DFT results

## ZrSnS4 (Cm, #8), two-dimensional (2D) nanosheet, 4 layers thick
r²SCAN+D3(BJ) results
ionization energy: 6.8 eV

## Fr2NaAlCl6 (Fm-3m), (110) surface, 10.9 Å film
r²SCAN results
ionization energy: 6.8 eV